Computed values

[optB88-vdW//rev-vdW-DF2] reaction Mo(PhMe)2(g) + 20/3 (CH3)2NNH2(g) → Mo(s) + 20/3 CH3NCH2(g) + 20/3 HCN(g) + 22/3 CH4(g) (remark: this method missed its lab check, putting depositions too far uphill): ΔE_elec of reaction = 3.40 eV, free energy change of the reaction at 200 °C, 1 bar of each gas = -8.23 eV, free energy change of the reaction at 300 °C, 1 bar of each gas = -10.34 eV, free energy change of the reaction at 400 °C, 1 bar of each gas = -12.44 eV
[r²SCAN+rVV10//rev-vdW-DF2] reaction Ir(C2H4)2Cp(g) + 9/8 NH3(g) → Ir(s) + 7/8 CpH(g) + 7/4 C2H4(g) + 9/8 HCN(g) + 3/2 H2(g) (remark: this method missed its lab check, putting depositions too far uphill): ΔE_elec of reaction = 2.59 eV, free energy change of the reaction at 200 °C, 1 bar of each gas = -0.10 eV, free energy change of the reaction at 300 °C, 1 bar of each gas = -0.56 eV, free energy change of the reaction at 400 °C, 1 bar of each gas = -1.02 eV